Task: estimate the result of a mean-field microkinetic model on RPBE//rev-vdW-DF2 (worse than guessing on published processes) for thermal ALD of ZrSi₂ from the precursor ZrBr₄ and the co-reactant SiH₂Cl₂ on Si-terminated ZrSi₂(021) (axes c < a < b) (doses: 10 Pa for 2 s then 100 Pa for 10 s, with 5 s purges) (remark: this model missed its lab check; some by-products' volatility is assumed; no growth of ZrSi2; that may be false, as this functional puts deposition too far uphill).
Answer: net Si deposition per ALD cycle at 400 °C 0.00 atoms/nm² and net Zr deposition per ALD cycle at 400 °C 0.00 atoms/nm²

Q: What does r²SCAN give for the metal atom (of those within 4 Å) whose 1s level changes most at an O vacancy (charge +2) in amorphous indium gallium oxide with an atomic In:Ga ratio of 2:1 (remark: such values missed their lab check; a learned potential made the glass; some sites aren't minima in HSE06; some sites include a lasting rearrangement of the glass)?
A: The average magnitude of C_Q(⁷¹Ga) over 14 such Ga sites is 21.6 MHz, the minimum magnitude of C_Q(⁷¹Ga) over 14 such Ga sites is 9.0 MHz, the largest absolute ⁷¹Ga NQCC (C_Q) across 14 sites where that atom is Ga is 33.2 MHz and the ⁷¹Ga NMR C_Q magnitude spread (1σ, 14 sites where that atom is Ga) is 7.3 MHz.

Task: estimate the G0W0@ωB97X-D3(BJ)//ωB97X-D3(BJ) result for gaseous BH3(NHMe2) (name: (dimethylamine)trihydridoboron).
Answer: electron binding energy of occupied level 7, numbered downward from the highest with degenerate levels taken together 17.8 eV and electron binding energy of occupied level 8, numbered downward from the highest with degenerate levels taken together 18.6 eV

Task: estimate the r²SCAN result for Rh (space group Fm3̄m, no. 225) (under uniaxial tension along [221], all other stress components relaxed).
Answer: tensile stress (true) at 1% extension 4.38 GPa, tensile stress (true) at 2.5% extension 10.2 GPa, tensile stress (true) at 5% extension 17.8 GPa and tensile stress (true) at 7.5% extension 22.3 GPa